Computed values

HfMoNbO$_8$Zr [P2] was studied in DFT (LDA), where its heat of formation equals -3.21 eV per atom.

Within rSCAN, ScTa [P$\bar{3}$m1] is found to have a heat of formation of 0.22 eV per atom.